1. PdNiGe2 (space group No. 31), -0.5% uniaxial strain parallel to [100]: PET-MAD-S 1.6 (machine-learned potential) E_strain 0.079 meV atom⁻¹, σ (uniaxial, tension positive) -0.337 GPa
2. Ba2RuSnO6 (space group No. 123): revTPSS (remark: not the ground state; doubtful: it includes the strain energy of another functional's geometry) E_form -2.0 eV/atom
3. TlMnLaMoO6 (space group No. 216): PBE volume per atom 13 Å3/atom
4. FeAsS (iron sulfarsenide) (space group No. 14), [100]–[010] shear strain: +6.75%: WC (remark: doubtful) orientationally averaged effective hole mass (harmonic average) 1.604 m₀
5. wurtzite silicon carbide, starting prototype: wurtzite: PET-OMAD-S (machine-learned potential) C44 155.6 GPa, energy per atom referenced to the P63mc structure 4.66 meV atom⁻¹
6. ordered Sn0.2Si0.8C (space group No. 156), (0001) biaxial strain, ε = +1.5%: r2SCAN computed electronic band gap 1.3 eV
7. Zr4SiO10 (space group No. 166): SevenNet-l3i5 (machine-learned potential) C44 142.6 GPa, Hill-averaged Poisson ratio 0.394, longitudinal wave velocity of the polycrystalline aggregate 7.326 km/s, transverse acoustic velocity vT in polycrystalline form 3.063 km/s, Debye characteristic temperature from elastic data 467.6 K
8. PbGe3 (space group No. 186): RPBE computed electronic band gap 0.0 eV
9. BiSb3S6, ultrathin sheet: PBEsol mean NN distance 2.645 Å, separation of the outermost nuclei along the surface normal 6.527 Å, unit-cell edge length a 3.882 Å, lattice constant b 6.793 Å, average distance from the S site to the atoms in its nearest-neighbour shell 2.782 Å
10. WMoRuCo (space group No. 47): PBEsol density of states within about 0.2 eV of the Fermi energy 0.830 states/eV per atom, average Fermi velocity 5.163 10⁵ m/s
11. YSi (yttrium monosilicide) (space group No. 225): PBE calculated density 3.955 g/cc, mean NN distance 2.907 Å, unit-cell edge length a 5.813 Å, minimum Y–neighbor distance d_min 2.907 Å; vs measured: YSi (Cmcm): density 4.53 g/cm³ (X-ray)
12. HfTaNbN3 (space group No. 44): PBE density of states within about 0.2 eV of the Fermi energy 0.302 states/eV per atom